DFT results

| compound | symmetry | method | calculated E$_{g}$ (direct) [eV] |
|---|---|---|---|
| O$_{4}$SiTi | Pmn2$_{1}$ | HSE06 | 3.174 |